Within ωB97X-D3(BJ), the association complex formed by WH(O)F$_3$ and AlH$_3$ in the gas phase before they exchange ligands to yield WH$_2$(O)F$_2$ and AlH$_2$F (2S+1 = 1) is found to have a Al-F distance (bond that the reaction forms) of 3.47 Å and a Al-F Mayer bond order (bond that the reaction forms) of 0.00. the reactant complex of the gas-phase ligand exchange Al(CH3)F2 + Al(CH3)3 → Al(CH3)2F + Al(CH3)2F (2S+1 = 1) was studied in ωB97X-D3(BJ), where its Al-F distance (bond that the reaction breaks) equals 1.66 Å, its Al-F Mayer bond order (bond that the reaction breaks) equals 1.08, its Al-C distance (bond that the reaction breaks) equals 2.16 Å, its Al-C Mayer bond order (bond that the reaction breaks) equals 0.54, its Al-C distance (bond that the reaction forms) equals 2.06 Å and its Al-C Mayer bond order (bond that the reaction forms) equals 0.67. the transition state of the gas-phase ligand exchange IrHF5 + AlH3 → IrH2F4 + AlH2F (quartet path, step 1 of 2) was studied in ωB97X-D3(BJ), where its Al-F distance (bond that the reaction forms) equals 1.79 Å and its Al-F Mayer bond order (bond that the reaction forms) equals 0.69. the gas-phase conversion of AlCl2F to AlCl3 via protonolysis by HCl with release of HF was studied in ωB97X-D3(BJ), where its Al-F distance (reacting bond in the first reactant) equals 1.64 Å, its Al-F Mayer bond order (reacting bond in the first reactant) equals 1.15, its Hirshfeld charge on the Al in the first reactant equals 0.64 e, its H-Cl distance (reacting bond in the second reactant) equals 1.28 Å and its H-Cl Mayer bond order (reacting bond in the second reactant) equals 0.99.